Task: estimate the PBE0-D3(BJ) on r²SCAN+rVV10 geometries result for the reaction Si-C + NH3 → Si-NH2 + H-C of one molecule with one Si-C bond in a-SiOC (9 at.% C, H-free, Si42C10O64 supercell) (at one 1.89 Å bond picked as typical, with the attacked Si bonded to 2 O and 2 C, and the leaving C to 4 Si at angles of 84°, 103° and 112° to the bond) (remark: barely checked against measurements; the glass is a bond-switching model; probably about 0.2 eV too low, to judge by coupled cluster on molecules).
Answer: relative TS energy ΔETS (w.r.t. the gas-phase reactant and guest-free glass) 3.47 eV